Simulation summary

Q: What does r²SCAN+rVV10 give for monoclinic AgN2HO6 (C2/c)?
A: The valence-band separation Ev1 − Ev2 is 0.17 eV.

Q: What does r2SCAN give for tetragonal Sr2ScSbO6 (I4/m)?
A: The valence-band separation Ev1 − Ev2 is 0.00 eV.